First-principles data

crystal	system	method	remark	result
Ru(C₆H₆)(chd)-exposed amorphous HfO₂ (6.7 OH·nm⁻²) carrying O-Ru(C₆H₆)(chd·H)* from reaction with O-H*	H2 adsorbed, 1.19 nm² periodic slab model	ωB97M-V//r²SCAN+rVV10	not checked against measurements; one patch of a glass that a learned potential made	molecular adsorption energy (negative if bound) -0.14 eV
TiN(111) surface with 1 ML of NH at the lattice positions of the next N layer	tricarbonyl(2,3-dimethylbutadiene)ruthenium adsorbed, 0.93 nm² periodic slab model	r²SCAN+rVV10	not checked against measurements	molecular adsorption energy (negative if bound) -0.67 eV
a-SiO₂ with a surface OH coverage of 4.1 per nm²	reaction O-H* + Al(iBu)3 → O-Al(iBu)2* + isobutane (Al(iBu)3 = triisobutylaluminium) at a full inhibitor layer of (dimethylamino)trimethylsilane (bound by SiMe3(NMe2) + H* → SiC3H9* + C2H7N; 2.8 per nm²), lateral cell area 1.45 nm², under 10 Pa of gas	transition-state theory on HSE06-D3(BJ)//r²SCAN+rVV10	not checked against measurements; one patch of a glass that a learned potential made; the slab has a lower form; with estimated vibrations	log10 of the net rate per site in s⁻¹, ignoring competing reactions (150 °C) -16.4; log10 of the net rate per site in s⁻¹, ignoring competing reactions (250 °C) -14.0; log10 of the net rate per site in s⁻¹, ignoring competing reactions (350 °C) -12.4